Calculated properties

With DFT-r2SCAN, we obtain for a neutral Zr vacancy in a sheet of ZrSeTe (36-atom cell) a thickness t measured between outermost atomic centres of 3.711 Å, a mean outward relaxation of the nearest neighbours around the defect of -0.265 Å and a maximum host-atom displacement of 2.225 Å.
Calculations on a neutral vacant Te site (Va_Te) in a sheet of PtTeCl2 (periodic cell with 32 atoms) with DFT-r2SCAN yield a thickness t measured between outermost atomic centres of 6.553 Å, a mean outward relaxation of the nearest neighbours around the defect of -0.683 Å and a maximum host-atom displacement of 2.136 Å.
With DFT-HSE06, we obtain for a neutral vacant Se site (Va_Se) (site 3 of 5) in a sheet of Pt4S3Se5 (periodic cell with 36 atoms) a thickness t measured between outermost atomic centres of 2.835 Å, a mean outward relaxation of the nearest neighbours around the defect of -0.024 Å and a maximum host-atom displacement of 0.079 Å.
Calculations on a Cl substitutional on Te (Cl_Te) in a sheet of Sc2PTe2 (x_Cl = 12.5%) with DFT-r2SCAN yield a thickness t measured between outermost atomic centres of 6.838 Å, an average distance from the impurity site to the 3 nearest atoms of 2.589 Å and a change in the in-plane area per atom of 0.204 %.
Calculations on a neutral Te vacancy (site 2 of 3) in a sheet of Sb6STe8 (30-atom cell) with DFT-r2SCAN yield a thickness t measured between outermost atomic centres of 7.819 Å, a mean outward relaxation of the nearest neighbours around the defect of -0.077 Å and a maximum host-atom displacement of 0.660 Å.
Calculations on a neutral vacant Te site (Va_Te) (site 1 of 3) in a sheet of WMoSeTe3 (periodic cell with 36 atoms) with DFT-r2SCAN yield a thickness t measured between outermost atomic centres of 3.875 Å, a mean outward relaxation of the nearest neighbours around the defect of -0.092 Å and a maximum host-atom displacement of 0.199 Å.
Calculations on a neutral vacant In site (Va_In) in a sheet of InSe2 (periodic cell with 24 atoms) with DFT-r2SCAN yield a thickness t measured between outermost atomic centres of 8.138 Å, a mean outward relaxation of the nearest neighbours around the defect of -0.339 Å and a maximum host-atom displacement of 0.672 Å.
Calculations on a neutral vacant Se site (Va_Se) (next to 1 Sn and 2 Ta) in a sheet of TaSn2Se6 (periodic cell with 27 atoms) with DFT-r2SCAN yield a thickness t measured between outermost atomic centres of 3.579 Å, a mean outward relaxation of the nearest neighbours around the defect of 0.408 Å and a maximum host-atom displacement of 0.601 Å.
Calculations on a thin (010)-oriented layer of AgOF (~10 Å thick, indexed on the ordered crystal's axes) with DFT-PBEsol (remark: doubtful: the cell's symmetry or starting geometry may have kept it from a lower structure) yield a thickness t measured between outermost atomic centres of 7.447 Å.
With r2SCAN+D3(BJ), we obtain for an ultrathin sheet of ScHCl (R-3m) (layer count 1) a thickness t measured between outermost atomic centres of 5.736 Å and a lattice constant a of 3.470 Å.
Calculations on Br substituting for Se in a sheet of SnZnSSe (11.1% Br) with DFT-r2SCAN yield a thickness t measured between outermost atomic centres of 5.975 Å, an average distance from the impurity site to the 3 nearest atoms of 2.999 Å and a change in the in-plane area per atom of -1.266 %.
With DFT-r2SCAN, we obtain for a neutral vacant As site (Va_As) in a sheet of AsSe2 (periodic cell with 30 atoms) a thickness t measured between outermost atomic centres of 3.284 Å and a maximum host-atom displacement of 0.448 Å.
With DFT-r2SCAN, we obtain for a Ge substitutional on As (Ge_As) in a sheet of AsP (x_Ge = 6.25%) a thickness t measured between outermost atomic centres of 1.578 Å, an average distance from the impurity site to the 3 nearest atoms of 2.377 Å and a change in the in-plane area per atom of 0.820 %.
Calculations on a neutral vacant Se site (Va_Se) in a sheet of PtPdTe3Se (periodic cell with 24 atoms) with r2SCAN+rVV10 yield a thickness t measured between outermost atomic centres of 8.104 Å, a mean outward relaxation of the nearest neighbours around the defect of 0.137 Å and a maximum host-atom displacement of 0.295 Å.
With DFT-r2SCAN, we obtain for a neutral vacant O site (Va_O) (site 2 of 3) in a sheet of copper metagermanate (CuGeO3) (periodic cell with 30 atoms) (remark: not the ground state) a thickness t measured between outermost atomic centres of 6.241 Å, a mean outward relaxation of the nearest neighbours around the defect of -0.143 Å and a maximum host-atom displacement of 0.347 Å.
Calculations on a neutral Se vacancy (next to 1 Hf and 2 Zr) in a sheet of Hf2ZrS4Se2 (27-atom cell) with DFT-r2SCAN yield a thickness t measured between outermost atomic centres of 3.191 Å, a mean outward relaxation of the nearest neighbours around the defect of 0.337 Å and a maximum host-atom displacement of 0.354 Å.